DFT results

* W2MoB (Cmcm): r²SCAN reflectance at a wavelength of 450 nm 54 %, reflectance at a wavelength of 550 nm 57 %, reflectance at a wavelength of 633 nm 58 %, reflectance at a wavelength of 650 nm 58 %
* Cd2P3I (C2/c): r2SCAN shifted to the HSE06 gap refractive index extrapolated to infinite wavelength 2.96, electronic dielectric constant 8.77, refractive index at 589 nm 3.40, zero-frequency electronic birefringence Δn(0) 0.047, Δn at 589 nm 0.092, direct absorption edge (α = 1 μm⁻¹) 2.35 eV
* SnAuMgSc (Pmmm, orthorhombic): r²SCAN Sc 3d partial density of states at the Fermi level per eV per Sc atom 0.77, Au 5d partial density of states at the Fermi level per eV per Au atom 0.10, Sn 5s partial density of states at the Fermi level per eV per Sn atom 0.016, Sn 5p partial density of states at the Fermi level per eV per Sn atom 0.26
* Au3CaSi2 (C2/m, monoclinic): r²SCAN bulk resistivity times mean free path along the axis where the product is largest 30.1 ×10⁻¹⁶ Ω m²
* C26H20B2Cl2N4O4 (P-1, triclinic): r2SCAN+rVV10 stiffness coefficient c45 -1.8 GPa, stiffness coefficient c46 -0.7 GPa, stiffness coefficient c56 -1.1 GPa
* CrLiCs2O4 (Cc, monoclinic): r2SCAN+U electron DOS effective mass 14 m_0, effective density of states at the conduction band edge at 300 K 1.3e+21 cm⁻³, separation between the lowest conduction band and the next one of the same spin 0.00 eV, opposite-spin CB edge relative to the overall CB minimum 0.80 eV, hole effective mass 21 m_0, valence-band density-of-states effective mass 11 m_0
* Fe2CoPtN (P4/mmm): r²SCAN volume dependence of the magnetic moment, ∂ln m/∂ln V 0.52, bulk modulus under hydrostatic loading 215 GPa
* Cu2Ba2F7 (P-1, triclinic): r2SCAN+U mean net atomic charge of Ba from Bader analysis 1.73 e, mean net atomic charge of Cu from Bader analysis 1.08 e, mean net atomic charge of F from Bader analysis -0.80 e
* Ni4Hf4Si7 (I4/mmm, tetragonal): r²SCAN Hf 5d partial density of states at the Fermi level per eV per Hf atom 0.65, Ni 3d partial density of states at the Fermi level per eV per Ni atom 0.44, Si 3p partial density of states at the Fermi level per eV per Si atom 0.17
* PtBa3Se2 (Immm, orthorhombic): r2SCAN+rVV10 bulk modulus 41 GPa
* MgIn5Ga (P4/mmm): r²SCAN In 5s partial density of states at the Fermi level per eV per In atom 0.13, In 5p partial density of states at the Fermi level per eV per In atom 0.32, Ga 4s partial density of states at the Fermi level per eV per Ga atom 0.12, Ga 4p partial density of states at the Fermi level per eV per Ga atom 0.26
* TbGdO2Br2 (P4mm, tetragonal): r2SCAN+rVV10 shifted to the HSE06 gap refractive index at 589 nm (E ⊥ c) 2.06, nc(589 nm) 1.97
* CoMgP (Pnma, orthorhombic): r²SCAN average volume per atom 13 Å3/atom
* ZnSc2 (Cmcm, orthorhombic): r²SCAN interband ε2 at 3 eV 10, interband ε2 at 5 eV 6.3
* BiRbCs2Cl6 (P21/c, monoclinic): r2SCAN+rVV10 mean Bader basin volume V_Bader of Cs 39.9 Å^3, mean Bader basin volume V_Bader of Rb 27.3 Å^3, mean Bader basin volume V_Bader of Bi 20.0 Å^3, mean Bader basin volume V_Bader of Cl 37.0 Å^3
* Ga2InBa2 (C2/c, monoclinic): r²SCAN distance between nearest gallium atoms 2.52 angstrom, minimum indium–gallium bond distance d_min 2.94 angstrom, minimum barium–gallium bond distance d_min 3.43 angstrom